Simulation summary

clean Ru(0001) vs. SiOCH modelled as methylated a-SiO2 with 2.8 Si-CH3/nm² and 1.4 OH/nm², initial uptake of bis(cyclopentadienyl)ruthenium after the inhibitor acetic acid (100 Pa; a layer with a one-molecule gap in each cell wherever it stays, which leaves SiOCH with none), gas-phase precursor at a pressure of 10 Pa | transition-state theory on optB88-vdW//r2SCAN+rVV10 (no better than guessing on published processes) (remark: r2SCAN+rVV10 missed its lab check on sticking probabilities; first steps on ideal surfaces, not a film's selectivity; one patch of a glass that a learned potential made; the slab may have a lower form; this approach missed its lab check on selectivity; uptake on Ru(0001) is rough; uptake on SiOCH may be too low) | log10 of the uptake rate ratio of Ru(0001) to SiOCH at 150 °C -13.1 | log10 of the uptake rate ratio of Ru(0001) to SiOCH at 250 °C -11.5 | log10 of the uptake rate ratio of Ru(0001) to SiOCH at 350 °C -10.2